DFT results

| formula | space group | case | functional | result |
|---|---|---|---|---|
| CrB-type scandium monosilicide | Cmcm | (1 0 0) surface plane, thickness t = 7.9 Å | LDA | density of states within about 0.2 eV of the Fermi level 0.969 states/eV per atom |
| CaRuO3 | - | (001) film, about 8 Å thick, with Se for the outermost O | PBEsol | density of states within about 0.2 eV of the Fermi level 0.669 states/eV per atom; spin polarisation near the Fermi level -0.42 %; largest spin moment on one atom 0.308 μB |
| HfZr2N | R-3m | - | HLE17 | density of states within about 0.2 eV of the Fermi level 1.085 states/eV per atom; mean Fermi velocity 2.723 10⁵ m/s |
| LaRuCoB2 | I-4m2 | (100) surface, 11.3 Å film | PBEsol | density of states within about 0.2 eV of the Fermi level 0.541 states/eV per atom |
| TiV2N | P4/nmm | (100) surface, 9.0 Å film | r2SCAN-L | density of states within about 0.2 eV of the Fermi level 0.917 states/eV per atom |
| AgIn2Sn2 | I4mm | (1 0 0) surface plane, thickness t = 13.0 Å | PBEsol | density of states within about 0.2 eV of the Fermi level 0.467 states/eV per atom |
| Co2Pt2Ni3 | C2/m | - | PBEsol+SOC | density of states within about 0.2 eV of the Fermi level 1.117 states/eV per atom; largest spin moment on one atom 1.753 μB; largest orbital moment on one atom, in size 0.081 μB |
| Sr2CuO2ClBr | I4mm | (1 0 0) surface plane, thickness t = 9.8 Å | HSE06 | density of states within about 0.2 eV of the Fermi level 0.175 states/eV per atom |